| crystal | symmetry | functional | theoretical energy band gap [eV] |
|---|---|---|---|
| BiLi$_5$S$_4$ | No. 166 | r2SCAN+rVV10 | 0.00 |